Computed values

a-InZnO (In:Zn = 2:1), O atom (bonded to 4 In; 3.52 Å from the defect) at an O vacancy holding two H (charge 0; as two H on metals; the missing O was bonded to 4 In; nearest metals In at 1.7 Å, In at 2.4 Å, In at 2.4 Å, In at 2.8 Å and Zn at 3.7 Å) by LAK on r²SCAN geometries (remark: such values missed their lab check; a learned potential made the glass; includes a lasting rearrangement of the glass) -> electric quadrupole coupling constant C_Q of the O-17 nucleus -2.13 MHz
a-InGaZnO4 (cooling rate 270 K/ps), O atom (bonded to 1 In, 1 Ga and 1 Zn; 3.08 Å from the defect) at interstitial H (charge +1; as a hydroxyl; nearest metals Zn at 2.3 Å, Zn at 2.5 Å, Ga at 2.7 Å, Ga at 3.0 Å and In at 3.0 Å) by r²SCAN (remark: such values missed their lab check; a learned potential made the glass) -> electric quadrupole coupling constant C_Q of the O-17 nucleus 4.34 MHz, EFG tensor asymmetry 0.30
a-GaZnO (Ga:Zn = 1:5), O atom (bonded to 4 Zn; 3.00 Å from the defect) at an O vacancy (charge 0; the missing O was bonded to 1 Ga and 2 Zn; nearest metals Ga at 1.5 Å, Zn at 1.5 Å, Zn at 2.2 Å, Zn at 3.2 Å and Zn at 3.6 Å) by r²SCAN (remark: such values missed their lab check; a learned potential made the glass; the sign means little, as η is near 1) -> electric quadrupole coupling constant C_Q of the O-17 nucleus -0.90 MHz, EFG tensor asymmetry 0.91
amorphous In-Ga-Zn oxide (In:Ga:Zn = 3:1:1), O atom (bonded to 1 In, 1 Ga and 1 Zn; 1.82 Å from the defect) at interstitial H (charge +1; as a hydroxyl; nearest metals In at 2.4 Å, Zn at 2.6 Å, In at 2.6 Å, In at 2.9 Å and Ga at 3.0 Å) by LAK on r²SCAN geometries (remark: such values missed their lab check; a learned potential made the glass) -> electric quadrupole coupling constant C_Q of the O-17 nucleus 3.81 MHz